DFT results

monoclinic Ba$_{3}$In$_{4}$Ge$_{2}$ [C2/m, no. 12], neutral native indium interstitial (In$_{\mathrm{i}}$), 27-atom supercell by HSE06 -> density of states within about 0.4 eV of the Fermi energy 0.344 states/eV per atom